Calculated properties

Compound, Symmetry, System, Theory, Remark, Principal ¹⁴N hyperfine value (smallest in size) [MHz], Principal ¹⁴N hyperfine value (middle in size) [MHz], Principal ¹⁴N hyperfine value (largest in size) [MHz], Core-polarization part of the isotropic ¹⁴N hyperfine coupling [MHz]
wurtzite AlN, "P6₃mc, no. 186", "defect pair of a substitutional lithium impurity at the aluminum site and a substitutional titanium impurity at the aluminum site, charge +1, spin 1, about C1 symmetry, nucleus: N with 3 Al at 1.89 to 1.92 Å and 1 Li at 2.16 Å, with the most spin", DFT-HSE06, the ground state is unsure, -7.47, -7.85, 44.9, -17.3